Simulation summary

Within r²SCAN+D3(BJ), TiSnS2Se2 (P-3m1) (at 6 GPa) is found to have an electronic DOS in a window of about ±0.2 eV centered on the Fermi energy of 0.124 states/eV per atom.
Within r²SCAN+D3(BJ)+SOC, HfTiSe2Te2 (P-3m1) is found to have an electronic DOS in a window of about ±0.2 eV centered on the Fermi energy of 0.418 states/eV per atom.
TiSiO4 (I-4) (+1% biaxial strain in the (001) plane) was studied in HSE06 hybrid DFT, where its theoretical band gap equals 5.79 eV.
Within HSE06 hybrid DFT, LaPdGa2Si (Imm2) (remark: without LO-TO splitting) is found to have a highest phonon wavenumber at q = 0 (without LO–TO splitting) of 328 cm-1.